First-principles data

- C4H5N3O5 in P-1: HSE06+D3(BJ) computed E_gap 3.84 eV
- C5H13N3O3 in P-1, +2% biaxial strain in the (001) plane, other dimensions held: HSE06+D3(BJ) computed minimum vertical band gap 5.751 eV, strain energy per atom 0.847 meV per atom, average in-plane stress (tensile positive) 0.800 GPa
- Mg2 Pb2 S7 Zn3 in Cm: MACE-MPA-0 (machine-learned potential) lowest q = 0 optical phonon frequency ν_opt (minus sign if imaginary) 20.27 1/cm
- CsAuF4 in P4/mmm: r²SCAN D(E) averaged from about 0.2 eV below to about 0.2 eV above E_F 0.154 states/eV per atom
- Ir3 Si4 in C2/m: SevenNet-l3i5 (machine-learned potential) formation enthalpy -0.56 eV per atom
- Mo1 Se1 Te1 in P3m1, on the lattice of MnSeTe: r²SCAN+rVV10 bulk modulus B_0 49 GPa
- VRuCoCd in P4mm: GGA-PBEsol mean atomic volume 13.7 Å^3/atom
- BaYb2NiO5 in Immm, +1.5% uniaxial strain along [001], other dimensions held: r²SCAN (remark: 4f levels left out) computed E_gap 1.46 eV
- Fe1 Ge1 Mn1 in Pmmn, at 2 GPa: GGA-PBEsol D(E) averaged from about 0.2 eV below to about 0.2 eV above E_F 0.600 states/eV per atom, spin polarization around the Fermi energy -41.25 %, maximum local spin moment 2.674 μ_B
- O8 Sn1 V3 in P2, +2.25% biaxial strain in the (100) plane, other dimensions held: r²SCAN avg. NN distance r_NN 1.880 Å, shortest bond length from V to its first coordination sphere 1.825 Å, d_max from V to its first coordination shell 2.149 Å
- Cu1 Ge2 La1 Zn1 in I-4m2: PET-OMat-S (machine-learned potential) formation enthalpy -0.52 eV per atom
- Rh7Co in Fm-3m: GGA-PBEsol (remark: not the ground state) elastic stiffness coefficient c44 205.9 GPa, maximum local spin moment 1.915 μ_B, polycrystalline Poisson's ratio ν (Hill average) 0.255, aggregate compressional wave velocity V_P 6.376 km s⁻¹, transverse elastic wave velocity in the polycrystal 3.659 km s⁻¹, Θ_D (elastic) 511.6 K
- C2H4O2SSe in Pc: TM electron effective mass 1.02 m₀
- Ga1 Rh6 Ta1 in P4/mmm: PET-OMat-S (machine-learned potential) lowest q = 0 optical phonon frequency ν_opt (minus sign if imaginary) 103.9 1/cm
- Ge1 O4 Si1 in P-421m, +1.6% biaxial strain in the (100) plane: MACE-MPA-0 (machine-learned potential) strain energy per atom 6.736 meV per atom, average in-plane stress (tensile positive) 7.545 GPa
- Cu4 Sc3 in I4/mmm: HSE formation enthalpy -0.22 eV per atom
- silver thioaluminate in P3m1: r²SCAN bulk modulus B_0 85 GPa
- chromium ditelluride in Pnnm, +0.5% biaxial strain in the (001) plane: PBEsol+SOC (remark: not the ground state) computed E_gap 0.00 eV
- Ca1 Ge1 Te2 in P4/mmm: TASK electron effective mass 0.07 m₀
- N5 Ta2 V3 in P-6m2: RPA@r²SCAN (remark: doubtful: it includes the strain energy of another functional's geometry) formation enthalpy -1.16 eV per atom
- Al2 Mn1 Pb1 in P63/mmc: r²SCAN D(E) averaged from about 0.2 eV below to about 0.2 eV above E_F 0.514 states/eV per atom, spin polarization around the Fermi energy -23.81 %
- Al2Ga2S5Se in C2, -0.75% biaxial strain in the (001) plane: r²SCAN electron effective mass 0.46 m₀
- B1 C1 Cu2 In2 Rh4 in I4/mmm: r²SCAN mean atomic volume 13.4 Å^3/atom
- tetragonal zirconium(IV) oxide, +1.5% shear strain between [100] and [001]: HSE (remark: doubtful) m_h* (harmonic average over directions) 1.490 m₀